Relaxed structures from a DFT study of Zn at the coincidence interface of Cu(111) with C-terminated 3C-SiC(-1-1-1)

They can include metastable forms and reference structures, such as a clean host or a free molecule. Learned potentials proposed many of the starting structures, and made any amorphous part.

A periodic cell (C36Cu90Si36Zn), relaxed in r2SCAN with the first 31 atoms held:
163
Lattice="8.8487 2.1895 0 -6.3205 6.5684 0 0 0 24.6943" pbc="T T T"
C 0.001 0.001 20.831
C 5.888 1.471 20.833
C -2.095 2.19 20.832
C 0.859 2.926 20.833
C 3.794 3.65 20.831
C -1.263 5.11 20.837
C 1.683 5.849 20.832
C 4.634 6.554 20.833
C -3.376 7.291 20.832
Si -0.4 1.711 21.481
Si 2.542 2.426 21.503
Si 5.48 3.178 21.503
Si -2.523 3.886 21.495
Si 0.427 4.63 21.495
Si 3.36 5.346 21.503
Si -4.638 6.063 21.481
Si -1.692 6.813 21.495
Si 1.25 7.556 21.481
Cu 0.001 0.001 23.526
Cu -1.202 2.199 23.702
Cu 1.297 2.203 23.661
Cu 3.759 2.185 23.695
Cu 6.296 2.212 23.661
Cu 2.542 4.413 23.695
Cu 5.08 4.353 23.695
Cu -3.814 6.512 23.702
Cu 3.789 6.536 23.661
Cu 1.228 6.618 23.702
Cu -2.509 4.327 23.794
Cu 0.038 4.422 23.794
Cu -1.317 6.581 23.794
Cu 2.541 1.449 1.09
Cu 0.02 1.454 1.05
Cu 5.061 1.484 1.11
Cu -1.248 3.648 1.121
Cu 1.284 3.638 1.109
Cu 3.795 3.651 1.108
Cu 6.329 3.666 1.091
Cu -5.069 5.829 1.05
Cu -2.534 5.83 1.121
Cu 2.515 5.837 1.09
Cu 5.039 5.832 1.111
Cu -0.002 5.853 1.121
Cu 1.264 8.048 1.051
Cu 1.272 0.724 3.132
Cu 7.597 2.925 3.132
Cu 2.528 7.303 3.132
Cu -2.525 2.925 3.163
Cu 0.016 2.91 3.154
Cu 2.544 2.911 3.163
Cu 5.068 2.935 3.164
Cu -3.798 5.108 3.156
Cu -1.256 5.11 3.17
Cu 1.27 5.105 3.162
Cu 3.785 5.109 3.164
Cu -2.515 7.302 3.162
Cu 0.011 7.312 3.155
Cu -1.255 2.191 5.212
Cu 1.28 2.182 5.213
Cu 3.814 2.189 5.223
Cu 6.338 2.199 5.211
Cu -2.522 4.385 5.22
Cu 0.009 4.372 5.221
Cu 2.535 4.372 5.224
Cu 5.062 4.389 5.223
Cu -6.309 6.57 5.201
Cu -3.779 6.571 5.212
Cu -1.245 6.57 5.219
Cu 1.276 6.568 5.212
Cu 3.794 6.571 5.213
Cu 0.01 1.456 7.267
Cu 2.552 1.461 7.278
Cu 5.089 1.462 7.279
Cu 1.273 3.634 7.28
Cu 3.807 3.649 7.281
Cu -1.261 3.651 7.284
Cu 6.33 3.657 7.28
Cu -5.044 5.846 7.266
Cu -2.506 5.85 7.282
Cu 0.022 5.829 7.282
Cu 2.54 5.83 7.278
Cu 5.061 5.852 7.28
Cu 1.286 8.028 7.267
Cu 1.29 0.749 9.335
Cu -0.018 2.907 9.338
Cu 2.552 2.917 9.348
Cu 5.076 2.926 9.348
Cu 7.585 2.918 9.335
Cu 1.286 5.062 9.349
Cu 3.808 5.107 9.347
Cu -3.765 5.15 9.337
Cu 0.052 7.274 9.337
Cu 2.561 7.284 9.335
Cu -2.55 2.945 9.35
Cu -1.243 5.111 9.356
Cu -2.467 7.324 9.35
Cu 6.301 2.078 11.373
Cu -1.372 2.178 11.374
Cu 1.203 2.281 11.374
Cu -0.038 4.35 11.439
Cu -2.501 4.451 11.438
Cu -1.186 6.535 11.44
Cu 1.361 6.464 11.372
Zn -6.303 6.569 11.36
Cu 3.933 6.595 11.372
Cu -3.722 6.69 11.373
Cu 3.784 2.218 11.471
Cu 5.072 4.347 11.471
Cu 2.587 4.391 11.467
C 3.796 3.652 13.234
C -1.26 5.112 13.231
C 2.959 0.746 13.284
C 0.829 2.926 13.28
C -4.198 4.395 13.283
C 6.731 4.38 13.281
C 1.698 5.83 13.284
C -0.413 8.014 13.28
C 0.004 0.003 13.366
Si -0.428 1.707 13.892
Si 2.52 2.443 13.872
Si 5.48 3.152 13.872
Si -2.522 3.893 13.89
Si 0.426 4.629 13.891
Si 3.387 5.361 13.873
Si -4.625 6.093 13.893
Si -1.686 6.814 13.89
Si 1.272 7.535 13.892
C -0.425 1.712 15.798
C 2.53 2.441 15.781
C 5.476 3.162 15.78
C -2.522 3.899 15.791
C 0.419 4.626 15.791
C 3.379 5.353 15.781
C -4.624 6.087 15.799
C -1.681 6.81 15.791
C 1.265 7.536 15.798
Si 1.265 1.222 16.41
Si 4.213 1.948 16.409
Si 7.164 2.676 16.41
Si -0.84 3.41 16.422
Si 2.11 4.142 16.409
Si 5.062 4.866 16.409
Si -2.946 5.597 16.422
Si 0.002 6.327 16.422
Si 2.956 7.057 16.41
C 1.267 1.22 18.308
C 4.211 1.946 18.307
C 7.164 2.677 18.308
C -0.837 3.41 18.315
C 2.11 4.142 18.307
C 5.062 4.864 18.307
C -2.947 5.593 18.315
C -0.002 6.329 18.315
C 2.953 7.056 18.308
Si 0.002 0.002 18.927
Si 5.897 1.466 18.936
Si -2.099 2.192 18.936
Si 0.851 2.923 18.936
Si 3.795 3.651 18.935
Si -1.262 5.11 18.946
Si 1.685 5.845 18.937
Si 4.636 6.564 18.936
Si -3.372 7.295 18.936

A periodic cell (C36Cu90Si36Zn), relaxed in r2SCAN with the first 31 atoms held:
163
Lattice="8.8487 2.1895 0 -6.3205 6.5684 0 0 0 24.6943" pbc="T T T"
C 0.001 0.001 20.831
C 5.888 1.471 20.833
C -2.095 2.19 20.832
C 0.859 2.926 20.833
C 3.794 3.65 20.831
C -1.263 5.11 20.837
C 1.683 5.849 20.832
C 4.634 6.554 20.833
C -3.376 7.291 20.832
Si -0.4 1.711 21.481
Si 2.542 2.426 21.503
Si 5.48 3.178 21.503
Si -2.523 3.886 21.495
Si 0.427 4.63 21.495
Si 3.36 5.346 21.503
Si -4.638 6.063 21.481
Si -1.692 6.813 21.495
Si 1.25 7.556 21.481
Cu 0.001 0.001 23.526
Cu -1.202 2.199 23.702
Cu 1.297 2.203 23.661
Cu 3.759 2.185 23.695
Cu 6.296 2.212 23.661
Cu 2.542 4.413 23.695
Cu 5.08 4.353 23.695
Cu -3.814 6.512 23.702
Cu 3.789 6.536 23.661
Cu 1.228 6.618 23.702
Cu -2.509 4.327 23.794
Cu 0.038 4.422 23.794
Cu -1.317 6.581 23.794
Cu 0.024 1.451 1.05
Cu 2.545 1.446 1.089
Cu 5.065 1.481 1.111
Cu -1.244 3.645 1.12
Cu 1.288 3.636 1.109
Cu 3.799 3.649 1.108
Cu 6.333 3.664 1.09
Cu -5.065 5.826 1.051
Cu -2.53 5.828 1.12
Cu 2.518 5.835 1.09
Cu 5.043 5.829 1.111
Cu 0.003 5.851 1.12
Cu 1.268 8.046 1.051
Cu 1.281 0.719 3.131
Cu 7.605 2.921 3.131
Cu 2.536 7.298 3.134
Cu -2.518 2.919 3.163
Cu 0.024 2.905 3.152
Cu 2.552 2.906 3.162
Cu 5.076 2.93 3.163
Cu -3.79 5.103 3.156
Cu -1.249 5.105 3.167
Cu 1.277 5.1 3.163
Cu 3.793 5.104 3.164
Cu -2.508 7.297 3.163
Cu 0.019 7.308 3.154
Cu -1.243 2.184 5.211
Cu 1.292 2.175 5.213
Cu 3.826 2.184 5.221
Cu 6.35 2.191 5.21
Cu -2.511 4.376 5.216
Cu 0.02 4.364 5.218
Cu 2.546 4.364 5.225
Cu 5.072 4.381 5.224
Cu -6.296 6.563 5.202
Cu -3.768 6.564 5.212
Cu -1.233 6.563 5.216
Cu 1.288 6.561 5.213
Cu 3.806 6.563 5.215
Cu 0.027 1.449 7.266
Cu 2.568 1.453 7.274
Cu 5.103 1.452 7.276
Cu -1.247 3.641 7.282
Cu 1.288 3.627 7.28
Cu 3.821 3.639 7.287
Cu 6.345 3.648 7.275
Cu -5.026 5.834 7.266
Cu -2.491 5.837 7.274
Cu 0.037 5.818 7.279
Cu 2.556 5.819 7.279
Cu 5.077 5.84 7.284
Cu 1.301 8.018 7.265
Cu 1.298 0.731 9.332
Cu -0.003 2.896 9.334
Cu 5.107 2.918 9.344
Cu 7.613 2.902 9.33
Cu -3.746 5.139 9.339
Cu -2.454 7.3 9.336
Cu 0.074 7.262 9.332
Cu 2.581 7.283 9.332
Cu -2.525 2.929 9.355
Cu 2.558 2.9 9.351
Cu -1.222 5.099 9.351
Cu 1.308 5.058 9.353
Cu 3.826 5.102 9.359
Cu -6.289 6.556 11.347
Cu -1.349 2.143 11.379
Cu 6.358 2.062 11.38
Cu 1.189 2.236 11.382
Cu -0.003 4.329 11.434
Cu -2.473 4.447 11.432
Cu -1.145 6.51 11.435
Cu 1.405 6.467 11.375
Cu 3.942 6.614 11.382
Cu -3.726 6.682 11.38
Zn 3.837 2.192 11.468
Cu 2.602 4.371 11.473
Cu 5.099 4.37 11.482
C 3.79 3.651 13.245
C -1.263 5.115 13.233
C -0.002 0.006 13.329
C 2.956 0.754 13.293
C 0.828 2.931 13.279
C -4.2 4.395 13.289
C 6.722 4.384 13.28
C 1.695 5.83 13.288
C -0.423 8.019 13.283
Si -0.432 1.705 13.878
Si 2.508 2.447 13.894
Si 5.48 3.156 13.883
Si -2.525 3.897 13.892
Si 0.423 4.632 13.893
Si 3.382 5.365 13.878
Si -4.636 6.097 13.881
Si -1.688 6.813 13.896
Si 1.27 7.54 13.878
C -0.428 1.712 15.791
C 2.526 2.443 15.79
C 5.473 3.164 15.785
C -2.524 3.901 15.791
C 0.417 4.628 15.792
C 3.376 5.355 15.784
C -4.63 6.09 15.793
C -1.684 6.812 15.793
C 1.263 7.54 15.791
Si 1.259 1.222 16.411
Si 4.211 1.949 16.414
Si 7.163 2.677 16.409
Si -0.842 3.41 16.42
Si 2.107 4.146 16.414
Si 5.06 4.869 16.412
Si -2.951 5.599 16.421
Si 0.001 6.33 16.421
Si 2.952 7.061 16.409
C 1.264 1.22 18.308
C 4.209 1.948 18.309
C 7.163 2.678 18.307
C -0.838 3.41 18.314
C 2.108 4.144 18.31
C 5.061 4.865 18.308
C -2.95 5.594 18.314
C -0.003 6.33 18.314
C 2.951 7.057 18.307
Si 0 0.002 18.928
Si 5.896 1.467 18.937
Si -2.1 2.192 18.937
Si 0.849 2.924 18.937
Si 3.793 3.652 18.936
Si -1.264 5.111 18.945
Si 1.683 5.847 18.937
Si 4.634 6.566 18.937
Si -3.374 7.296 18.937

A periodic cell (C36Cu90Si36Zn), relaxed in r2SCAN with the first 31 atoms held:
163
Lattice="8.8487 2.1895 0 -6.3205 6.5684 0 0 0 24.6943" pbc="T T T"
C 0.001 0.001 20.831
C 5.888 1.471 20.833
C -2.095 2.19 20.832
C 0.859 2.926 20.833
C 3.794 3.65 20.831
C -1.263 5.11 20.837
C 1.683 5.849 20.832
C 4.634 6.554 20.833
C -3.376 7.291 20.832
Si -0.4 1.711 21.481
Si 2.542 2.426 21.503
Si 5.48 3.178 21.503
Si -2.523 3.886 21.495
Si 0.427 4.63 21.495
Si 3.36 5.346 21.503
Si -4.638 6.063 21.481
Si -1.692 6.813 21.495
Si 1.25 7.556 21.481
Cu 0.001 0.001 23.526
Cu -1.202 2.199 23.702
Cu 1.297 2.203 23.661
Cu 3.759 2.185 23.695
Cu 6.296 2.212 23.661
Cu 2.542 4.413 23.695
Cu 5.08 4.353 23.695
Cu -3.814 6.512 23.702
Cu 3.789 6.536 23.661
Cu 1.228 6.618 23.702
Cu -2.509 4.327 23.794
Cu 0.038 4.422 23.794
Cu -1.317 6.581 23.794
Cu 2.542 1.446 1.089
Cu 0.02 1.45 1.05
Cu 5.061 1.481 1.111
Cu -1.248 3.645 1.12
Cu 1.285 3.635 1.109
Cu 3.795 3.648 1.108
Cu 6.329 3.663 1.09
Cu -5.069 5.826 1.05
Cu -2.534 5.827 1.121
Cu 2.515 5.834 1.089
Cu 5.04 5.829 1.11
Cu -0.001 5.851 1.121
Cu 1.264 8.045 1.052
Cu 1.273 0.718 3.132
Cu 7.597 2.919 3.131
Cu 2.529 7.297 3.132
Cu -2.525 2.919 3.162
Cu 0.016 2.904 3.153
Cu 2.545 2.904 3.162
Cu 5.069 2.929 3.164
Cu -3.798 5.103 3.155
Cu -1.256 5.104 3.169
Cu 1.27 5.099 3.162
Cu 3.786 5.103 3.164
Cu -2.515 7.295 3.163
Cu 0.012 7.306 3.156
Cu -1.255 2.181 5.21
Cu 1.281 2.172 5.212
Cu 3.816 2.181 5.223
Cu 6.338 2.189 5.213
Cu -2.522 4.377 5.216
Cu 0.01 4.363 5.219
Cu 2.536 4.36 5.223
Cu 5.062 4.38 5.223
Cu -6.309 6.56 5.2
Cu -3.778 6.562 5.213
Cu -1.245 6.561 5.22
Cu 1.277 6.558 5.213
Cu 3.794 6.562 5.214
Cu 0.011 1.446 7.262
Cu 5.088 1.45 7.282
Cu 2.554 1.452 7.278
Cu -1.261 3.64 7.277
Cu 1.274 3.622 7.281
Cu 3.809 3.636 7.287
Cu 6.329 3.645 7.278
Cu -5.042 5.832 7.263
Cu -2.505 5.838 7.282
Cu 0.023 5.816 7.283
Cu 2.541 5.813 7.277
Cu 5.063 5.841 7.279
Cu 1.286 8.013 7.265
Cu 1.282 0.719 9.322
Cu -2.547 2.927 9.346
Cu -0.025 2.893 9.332
Cu 7.59 2.895 9.328
Cu -3.765 5.135 9.337
Cu 3.813 5.103 9.349
Cu 0.053 7.26 9.338
Cu 2.56 7.273 9.329
Cu 2.557 2.906 9.353
Cu 5.084 2.91 9.356
Cu -1.241 5.094 9.356
Cu 1.288 5.052 9.356
Cu -2.47 7.306 9.354
Cu 2.532 8.729 11.342
Cu -1.396 2.131 11.367
Cu 6.323 2.055 11.382
Zn 1.196 2.205 11.378
Cu -0.034 4.331 11.443
Cu -2.501 4.425 11.431
Cu -1.188 6.514 11.439
Cu 1.373 6.464 11.377
Cu 3.921 6.611 11.381
Cu -3.734 6.666 11.38
Cu 3.803 2.192 11.482
Cu 5.058 4.342 11.47
Cu 2.596 4.386 11.464
C 3.793 3.655 13.238
C -1.26 5.114 13.233
C 0.003 0.01 13.328
C 2.959 0.755 13.287
C 0.833 2.93 13.297
C -4.198 4.397 13.285
C 6.728 4.385 13.28
C 1.699 5.831 13.287
C -0.417 8.017 13.284
Si -0.434 1.704 13.889
Si 2.528 2.449 13.894
Si 5.479 3.155 13.873
Si -2.523 3.897 13.891
Si 0.426 4.636 13.896
Si 3.386 5.364 13.875
Si -4.632 6.099 13.881
Si -1.686 6.816 13.892
Si 1.275 7.543 13.877
C -0.425 1.712 15.795
C 2.531 2.444 15.79
C 5.476 3.164 15.781
C -2.522 3.901 15.791
C 0.42 4.629 15.793
C 3.379 5.355 15.783
C -4.627 6.091 15.792
C -1.682 6.812 15.792
C 1.266 7.541 15.791
Si 1.264 1.222 16.412
Si 4.215 1.949 16.413
Si 7.164 2.677 16.409
Si -0.84 3.411 16.422
Si 2.11 4.146 16.414
Si 5.062 4.868 16.41
Si -2.948 5.6 16.42
Si 0.003 6.331 16.42
Si 2.955 7.061 16.408
C 1.266 1.221 18.308
C 4.212 1.948 18.309
C 7.164 2.678 18.307
C -0.837 3.411 18.315
C 2.11 4.144 18.31
C 5.062 4.865 18.308
C -2.948 5.594 18.314
C -0.001 6.331 18.314
C 2.953 7.057 18.307
Si 0.002 0.003 18.928
Si 5.897 1.467 18.937
Si -2.099 2.192 18.937
Si 0.85 2.924 18.937
Si 3.795 3.652 18.936
Si -1.262 5.112 18.945
Si 1.684 5.847 18.937
Si 4.635 6.566 18.936
Si -3.372 7.296 18.937

A periodic cell (C36Cu90Si36Zn), relaxed in r2SCAN with the first 31 atoms held:
163
Lattice="8.8487 2.1895 0 -6.3205 6.5684 0 0 0 24.6943" pbc="T T T"
C 0.001 0.001 20.831
C 5.888 1.471 20.833
C -2.095 2.19 20.832
C 0.859 2.926 20.833
C 3.794 3.65 20.831
C -1.263 5.11 20.837
C 1.683 5.849 20.832
C 4.634 6.554 20.833
C -3.376 7.291 20.832
Si -0.4 1.711 21.481
Si 2.542 2.426 21.503
Si 5.48 3.178 21.503
Si -2.523 3.886 21.495
Si 0.427 4.63 21.495
Si 3.36 5.346 21.503
Si -4.638 6.063 21.481
Si -1.692 6.813 21.495
Si 1.25 7.556 21.481
Cu 0.001 0.001 23.526
Cu -1.202 2.199 23.702
Cu 1.297 2.203 23.661
Cu 3.759 2.185 23.695
Cu 6.296 2.212 23.661
Cu 2.542 4.413 23.695
Cu 5.08 4.353 23.695
Cu -3.814 6.512 23.702
Cu 3.789 6.536 23.661
Cu 1.228 6.618 23.702
Cu -2.509 4.327 23.794
Cu 0.038 4.422 23.794
Cu -1.317 6.581 23.794
Cu 0.017 1.451 1.05
Cu -5.071 5.826 1.05
Cu 2.539 1.447 1.089
Cu 5.059 1.481 1.111
Cu -1.25 3.645 1.12
Cu 1.282 3.635 1.109
Cu 3.793 3.649 1.109
Cu 6.326 3.664 1.091
Cu -2.536 5.828 1.12
Cu 2.513 5.835 1.089
Cu 5.038 5.829 1.11
Cu -0.004 5.851 1.12
Cu 1.262 8.046 1.051
Cu 1.268 0.72 3.13
Cu 7.593 2.92 3.132
Cu 2.525 7.298 3.131
Cu -2.529 2.92 3.162
Cu 0.012 2.905 3.152
Cu 2.54 2.906 3.163
Cu 5.065 2.93 3.165
Cu -3.802 5.104 3.154
Cu -1.26 5.106 3.167
Cu 1.267 5.1 3.161
Cu 3.782 5.105 3.165
Cu -2.519 7.298 3.163
Cu 0.008 7.308 3.155
Cu -1.262 2.183 5.209
Cu 1.275 2.175 5.213
Cu 3.809 2.185 5.224
Cu 6.331 2.191 5.214
Cu -2.528 4.38 5.215
Cu 0.005 4.365 5.215
Cu 2.531 4.364 5.224
Cu 5.056 4.383 5.225
Cu -6.314 6.562 5.199
Cu -3.786 6.567 5.21
Cu -1.25 6.565 5.216
Cu 1.273 6.56 5.21
Cu 3.79 6.566 5.214
Cu 0.002 1.445 7.259
Cu 2.545 1.457 7.28
Cu 5.078 1.453 7.284
Cu -1.268 3.642 7.272
Cu 1.267 3.628 7.278
Cu 3.802 3.641 7.291
Cu 6.321 3.648 7.281
Cu -5.048 5.839 7.266
Cu -2.516 5.845 7.273
Cu 0.016 5.82 7.274
Cu 2.538 5.821 7.274
Cu 5.058 5.844 7.282
Cu 1.278 8.014 7.265
Cu 1.272 0.737 9.333
Cu -0.028 2.883 9.319
Cu 7.583 2.893 9.328
Cu -3.773 5.144 9.338
Cu -1.261 5.106 9.331
Cu 1.288 5.066 9.341
Cu 0.042 7.262 9.339
Cu 2.558 7.285 9.33
Cu -2.551 2.93 9.353
Cu 2.542 2.906 9.358
Cu 5.074 2.914 9.36
Cu 3.804 5.105 9.354
Cu -2.485 7.313 9.356
Cu -6.311 6.56 11.346
Cu -1.384 2.121 11.369
Cu 6.317 2.057 11.383
Cu 1.184 2.243 11.39
Zn -0.042 4.328 11.403
Cu -2.523 4.433 11.437
Cu -1.212 6.529 11.439
Cu 1.375 6.476 11.377
Cu 3.909 6.614 11.382
Cu -3.755 6.684 11.38
Cu 3.782 2.204 11.48
Cu 5.061 4.344 11.474
Cu 2.589 4.383 11.47
C 3.797 3.654 13.236
C -1.255 5.113 13.241
C 0.004 0.005 13.329
C 2.961 0.75 13.283
C 0.832 2.936 13.293
C -4.195 4.394 13.283
C 6.73 4.384 13.278
C 1.696 5.826 13.29
C -0.415 8.015 13.284
Si -0.428 1.704 13.88
Si 2.524 2.447 13.877
Si 5.481 3.154 13.872
Si -2.523 3.892 13.894
Si 0.431 4.633 13.922
Si 3.388 5.362 13.875
Si -4.629 6.096 13.878
Si -1.684 6.819 13.895
Si 1.275 7.54 13.879
C -0.424 1.711 15.792
C 2.532 2.443 15.784
C 5.477 3.163 15.78
C -2.52 3.9 15.792
C 0.42 4.628 15.805
C 3.38 5.354 15.783
C -4.625 6.089 15.791
C -1.681 6.811 15.793
C 1.267 7.539 15.792
Si 1.265 1.222 16.408
Si 4.214 1.949 16.411
Si 7.166 2.677 16.408
Si -0.841 3.407 16.425
Si 2.114 4.143 16.416
Si 5.063 4.867 16.411
Si -2.947 5.599 16.42
Si 0.003 6.333 16.425
Si 2.956 7.06 16.408
C 1.267 1.22 18.307
C 4.212 1.947 18.308
C 7.165 2.678 18.307
C -0.837 3.41 18.316
C 2.111 4.143 18.31
C 5.063 4.864 18.308
C -2.948 5.594 18.314
C -0.001 6.331 18.317
C 2.953 7.057 18.307
Si 0.002 0.002 18.927
Si 5.897 1.467 18.938
Si -2.099 2.191 18.937
Si 0.851 2.923 18.938
Si 3.795 3.651 18.937
Si -1.262 5.111 18.946
Si 1.686 5.847 18.938
Si 4.636 6.565 18.936
Si -3.372 7.296 18.936

A periodic cell (C36Cu90Si36Zn), relaxed in r2SCAN with the first 31 atoms held:
163
Lattice="8.8487 2.1895 0 -6.3205 6.5684 0 0 0 24.6943" pbc="T T T"
C 0.001 0.001 20.831
C 5.888 1.471 20.833
C -2.095 2.19 20.832
C 0.859 2.926 20.833
C 3.794 3.65 20.831
C -1.263 5.11 20.837
C 1.683 5.849 20.832
C 4.634 6.554 20.833
C -3.376 7.291 20.832
Si -0.4 1.711 21.481
Si 2.542 2.426 21.503
Si 5.48 3.178 21.503
Si -2.523 3.886 21.495
Si 0.427 4.63 21.495
Si 3.36 5.346 21.503
Si -4.638 6.063 21.481
Si -1.692 6.813 21.495
Si 1.25 7.556 21.481
Cu 0.001 0.001 23.526
Cu -1.202 2.199 23.702
Cu 1.297 2.203 23.661
Cu 3.759 2.185 23.695
Cu 6.296 2.212 23.661
Cu 2.542 4.413 23.695
Cu 5.08 4.353 23.695
Cu -3.814 6.512 23.702
Cu 3.789 6.536 23.661
Cu 1.228 6.618 23.702
Cu -2.509 4.327 23.794
Cu 0.038 4.422 23.794
Cu -1.317 6.581 23.794
Cu 2.541 1.447 1.089
Cu 0.019 1.451 1.05
Cu 5.061 1.481 1.111
Cu -1.249 3.645 1.12
Cu 1.284 3.635 1.109
Cu 3.795 3.649 1.108
Cu 6.329 3.664 1.091
Cu -5.069 5.826 1.05
Cu -2.534 5.828 1.12
Cu 2.514 5.835 1.089
Cu 5.039 5.829 1.111
Cu -0.002 5.851 1.12
Cu 1.264 8.046 1.051
Cu 1.272 0.718 3.131
Cu 7.597 2.92 3.133
Cu 2.528 7.298 3.132
Cu -2.526 2.92 3.164
Cu 0.015 2.904 3.154
Cu 2.543 2.905 3.163
Cu 5.068 2.93 3.164
Cu -3.798 5.104 3.156
Cu -1.257 5.104 3.168
Cu 1.269 5.1 3.162
Cu 3.785 5.104 3.164
Cu -2.516 7.297 3.163
Cu 0.011 7.308 3.154
Cu -1.257 2.183 5.213
Cu 1.279 2.173 5.212
Cu 3.814 2.184 5.223
Cu 6.336 2.191 5.213
Cu -2.523 4.377 5.22
Cu 0.008 4.364 5.218
Cu 2.534 4.362 5.224
Cu 5.059 4.382 5.224
Cu -6.309 6.562 5.201
Cu -3.78 6.564 5.212
Cu -1.245 6.563 5.216
Cu 1.276 6.561 5.21
Cu 3.795 6.563 5.213
Cu 0.008 1.445 7.264
Cu 2.552 1.453 7.276
Cu 5.085 1.452 7.28
Cu -1.261 3.639 7.283
Cu 1.272 3.622 7.278
Cu 3.805 3.64 7.29
Cu 6.324 3.646 7.28
Cu -5.042 5.834 7.263
Cu -2.505 5.841 7.277
Cu 0.023 5.818 7.277
Cu 2.54 5.819 7.275
Cu 5.061 5.84 7.285
Cu 1.285 8.015 7.266
Cu 1.281 0.733 9.329
Cu -0.019 2.886 9.336
Cu 7.588 2.9 9.33
Cu 1.285 5.044 9.344
Cu -3.759 5.14 9.331
Cu -1.244 5.096 9.349
Cu 0.041 7.266 9.328
Cu 2.57 7.283 9.329
Cu -2.546 2.925 9.355
Cu 2.547 2.899 9.356
Cu 5.076 2.913 9.358
Cu 3.805 5.1 9.36
Cu -2.48 7.311 9.351
Cu -6.302 6.57 11.345
Cu -1.371 2.134 11.379
Cu 6.317 2.065 11.386
Cu 1.189 2.245 11.383
Cu -0.052 4.315 11.433
Cu -2.502 4.425 11.433
Cu -1.207 6.515 11.429
Zn 1.364 6.479 11.366
Cu 3.94 6.612 11.372
Cu -3.751 6.679 11.377
Cu 3.794 2.187 11.478
Cu 5.068 4.34 11.478
Cu 2.589 4.353 11.468
C 3.795 3.656 13.237
C -1.258 5.115 13.228
C 0.002 0.003 13.332
C 2.962 0.751 13.281
C 0.831 2.933 13.281
C -4.196 4.396 13.281
C 6.728 4.383 13.282
C 1.696 5.836 13.307
C -0.411 8.017 13.291
Si -0.427 1.705 13.878
Si 2.521 2.447 13.873
Si 5.48 3.155 13.875
Si -2.521 3.896 13.89
Si 0.423 4.63 13.897
Si 3.391 5.364 13.878
Si -4.629 6.097 13.878
Si -1.684 6.815 13.891
Si 1.276 7.549 13.907
C -0.424 1.712 15.791
C 2.53 2.443 15.781
C 5.476 3.164 15.783
C -2.521 3.901 15.79
C 0.419 4.628 15.794
C 3.38 5.356 15.783
C -4.625 6.09 15.791
C -1.681 6.811 15.791
C 1.267 7.541 15.805
Si 1.265 1.223 16.407
Si 4.213 1.949 16.41
Si 7.165 2.681 16.413
Si -0.84 3.41 16.421
Si 2.111 4.144 16.411
Si 5.063 4.868 16.411
Si -2.947 5.6 16.419
Si 0.002 6.329 16.424
Si 2.959 7.061 16.412
C 1.266 1.221 18.306
C 4.211 1.948 18.307
C 7.164 2.679 18.309
C -0.837 3.411 18.314
C 2.11 4.143 18.308
C 5.063 4.865 18.308
C -2.948 5.594 18.314
C -0.002 6.33 18.316
C 2.954 7.057 18.309
Si 0.003 0.003 18.928
Si 5.897 1.467 18.937
Si -2.099 2.193 18.938
Si 0.851 2.923 18.936
Si 3.795 3.652 18.935
Si -1.262 5.111 18.945
Si 1.685 5.846 18.937
Si 4.636 6.566 18.937
Si -3.372 7.296 18.936
